1. HfTaC2 in P4/mmm, (110) surface, 6.8 Å film: DFT-PBE surface energy 1.54 J/m^2